Calculated properties

Q: What does DFT (PBEsol) give for cubic LaAlO3 [Pm-3m]?
A: The lowest optical phonon at the zone centre (negative if imaginary) is 150.9 cm⁻¹.

Task: estimate the DFT (PBEsol) result for SrSi2 [P4132] (-4.5% biaxial strain in the (111) plane).
Answer: lowest optical phonon at the zone centre (negative if imaginary) 50.91 cm⁻¹

Q: What does PBE+D3(BJ) give for MoSeTe [P-6m2]?
A: The lowest optical phonon at the zone centre (negative if imaginary) is 31.68 cm⁻¹.

Q: What does PET-OMat-S+D3(BJ) (machine-learned potential) give for SbSeBr [Pnma]?
A: The lowest optical phonon at the zone centre (negative if imaginary) is 22.92 cm⁻¹.